Calculated properties

We ran rev-vdW-DF2 on Ru(PF3)3 on the mixed aluminum/ruthenium-terminated RuAl (110) surface and found that its closest Ru(ads)–Al(surf) contact is 2.55 angstrom, its shortest Ru(adsorbate)–Ru(surface) bond length is 2.58 angstrom, its closest P(ads)–Ru(surf) contact is 2.17 angstrom, its d_max(Ru-P) within the adsorbate is 2.96 angstrom and its d_max(F-P) within the adsorbate is 1.62 angstrom.